DFT results

Q: What does r2SCAN+rVV10 give for monoclinic (P21/c) ZrO2 with Si on 3.12% of the cation sites and uncompensated vacancies on 3.12% of the O sites (stress-free, one quasi-random Zr31SiO62 cell)?
A: The β angle is 99.2 deg and the V/N_cation is 34.95 Å³.

Task: estimate the r2SCAN+rVV10 result for m-phase Hf0.5Zr0.5O2 (P21/c) containing gallium at 9.38% and vanadium at 9.38% of all cations (zero external stress, random alloy modelled by one Hf13Zr13Ga3V3O64 SQS).
Answer: β angle 97.9 deg and V/N_cation 34.16 Å³

Task: estimate the r2SCAN+rVV10 result for monoclinic (P21/c) ZrO2 with Ge on 9.38% of the cation sites (stress-free, one quasi-random Zr29Ge3O64 cell).
Answer: β angle 98.4 deg and V/N_cation 34.78 Å³

Q: What does r2SCAN+rVV10 give for monoclinic (P21/c) Hf0.5Zr0.5O2 with Mg on 6.25% of the cation sites and compensating vacancies on 3.12% of the O sites (stress-free, one quasi-random Hf15Zr15Mg2O62 cell)?
A: The β angle is 99.2 deg and the V/N_cation is 34.54 Å³.

Q: What does r2SCAN+rVV10 give for Gd,Sc-codoped m-Hf0.5Zr0.5O2 (P21/c), 3.12% Gd and 3.12% Sc per cation site, compensating V_O on 1.56% of O sites (zero external stress, random alloy modelled by one Hf15Zr15GdScO63 SQS)?
A: The β angle is 99.1 deg and the V/N_cation is 34.82 Å³.

Task: estimate the r2SCAN+rVV10 result for the P21/c monoclinic phase of Hf0.5Zr0.5O2 with Sr dopants at 3.12% of cation sites and charge-neutralizing O vacancies at 1.56% of sites (in-plane cell vectors of the polar phase's (001) plane scaled by -1% biaxial strain, own orientation of lowest energy, one special quasi-random Zr16Hf15SrO63 cell).
Answer: β angle 98.1 deg, V/N_cation 34.24 Å³ and average in-plane stress (positive = tensile, negative = compressive) -5.1 GPa

Q: What does r2SCAN+rVV10 give for the P21/c monoclinic phase of HfO2 with Cd dopants at 3.12% of cation sites and charge-neutralizing O vacancies at 1.56% of sites (zero external stress, random alloy modelled by one Hf31CdO63 SQS)?
A: The β angle is 99.4 deg and the V/N_cation is 34.39 Å³.

Q: What does r2SCAN+rVV10 give for the P21/c monoclinic phase of ZrO2 with Ca dopants at 3.12% of cation sites and charge-neutralizing O vacancies at 1.56% of sites (in-plane cell vectors of the polar phase's (001) plane scaled by -3% biaxial strain, own orientation of lowest energy, one special quasi-random Zr31CaO63 cell)?
A: The β angle is 97.4 deg, the V/N_cation is 33.75 Å³ and the average in-plane stress (positive = tensile, negative = compressive) is -13.9 GPa.

Q: What does r2SCAN+rVV10 give for the P21/c monoclinic phase of Hf0.5Zr0.5O2 with Ni dopants at 6.25% of cation sites and charge-neutralizing O vacancies at 3.12% of sites (zero external stress, random alloy modelled by one Hf15Zr15Ni2O62 SQS)?
A: The β angle is 99.4 deg, the V/N_cation is 34.53 Å³ and the total spin magnetic moment per cell, from a ferromagnetic starting configuration is 4 Bohr magnetons.

Task: estimate the r2SCAN+rVV10 result for monoclinic P21/c HfO2 (pinned to the (011) surface mesh of the polar phase at 0% biaxial strain, own lowest-energy film orientation).
Answer: β angle 94.4 deg, V/N_cation 35.67 Å³ and average in-plane stress (positive = tensile, negative = compressive) 11.2 GPa

Task: estimate the r2SCAN+rVV10 result for Al-doped m-HfO2 (P21/c, 6.25% cation substitution, charge-compensating vacancies at 1.56% of O sites, dopants sequentially filling neighboring cation planes normal to the polar-phase b axis) (relaxed lattice, Hf30Al2O63 simulation cell).
Answer: β angle 99.3 deg and V/N_cation 34.09 Å³

Q: What does r2SCAN+rVV10 give for the P21/c monoclinic phase of HfO2 with Yb dopants at 18.8% of cation sites and charge-neutralizing O vacancies at 4.69% of sites (zero external stress, random alloy modelled by one Hf26Yb6O61 SQS)?
A: The β angle is 98.8 deg and the V/N_cation is 35.04 Å³.